Compound, Space group, observed, Theory, Result
bixbyite Ti2O3, Ia-3, "Ti2O3 (hexagonal, R-3c): density = 4.6 g/cm³ (theoretical density)", r2SCAN+U, mass density 4.32 g/cc; E_hull (compound itself excluded from the hull) -44 meV/atom
NiGa2ZrN4, Cm, -, r²SCAN, mass density 6.17 g/cc; E_hull (compound itself excluded from the hull) 111 meV/atom; E_coh 5.14 eV atom⁻¹; DOS at E_F 0.05 per eV per atom